We ran a fit to the RPA's screening (on r2SCAN's bands) on K₂NaAlAs₂ (space group Ibam) and found that its screening parameter μ is 1.10 Å⁻¹.
When Mg₃Zn₁₂SnSe₁₆ (space group I4̄m2) is calculated with a fit to the RPA's screening (on r2SCAN's bands), the screening parameter μ is 1.18 Å⁻¹.
When ScInS3 (space group I41md) is calculated with a fit to the RPA's screening (on r2SCAN's bands), the screening parameter μ is 1.24 Å⁻¹.
When Ca2Ge3O8 (space group C2/m) is calculated with a fit to the RPA's screening (on r2SCAN's bands), the screening parameter μ is 1.44 Å⁻¹.
When Au₂SiTeS₂ (space group Fmmm) is calculated with a fit to the RPA's screening (on r2SCAN's bands), the screening parameter μ is 1.13 Å⁻¹.
We ran a fit to the RPA's screening (on r2SCAN's bands) on gamma-Pb₃V₂O₈ and found that its screening parameter μ is 1.33 Å⁻¹.
We ran a fit to the RPA's screening (on r2SCAN's bands) on GeSiS3 (space group P21/c) and found that its screening parameter μ is 1.22 Å⁻¹.
When Ag2SiS3 (space group Cmc21) is calculated with a fit to the RPA's screening (on r2SCAN's bands), the screening parameter μ is 1.28 Å⁻¹.
We ran a fit to the RPA's screening (on r2SCAN's bands) on Cd₄ZnTe₅ (space group R3m) and found that its screening parameter μ is 1.13 Å⁻¹.
When CuGeAsSe (space group Pca2₁) is calculated with a fit to the RPA's screening (on r2SCAN's bands), the screening parameter μ is 1.22 Å⁻¹.
When AgZnGaTe₃ (space group C222₁) is calculated with a fit to the RPA's screening (on r2SCAN's bands), the screening parameter μ is 1.16 Å⁻¹.
We ran a fit to the RPA's screening (on r2SCAN's bands) on TlIn3S5 (space group C2/m) and found that its screening parameter μ is 1.23 Å⁻¹.
We ran a fit to the RPA's screening (on r2SCAN's bands) on IrSiTe (space group Pbca) and found that its screening parameter μ is 1.37 Å⁻¹.
We ran a fit to the RPA's screening (on r2SCAN's bands) on La₂Pt₂O₇ (space group Fd3̄m) and found that its screening parameter μ is 1.40 Å⁻¹.
We ran a fit to the RPA's screening (on r2SCAN's bands) on Ti₂SnO₆ (space group P3̄1m) and found that its screening parameter μ is 1.45 Å⁻¹.
We ran a fit to the RPA's screening (on r2SCAN's bands) on BiZn₁₆Al₁₅O₁₆N₁₆ (space group Cm) and found that its screening parameter μ is 1.37 Å⁻¹.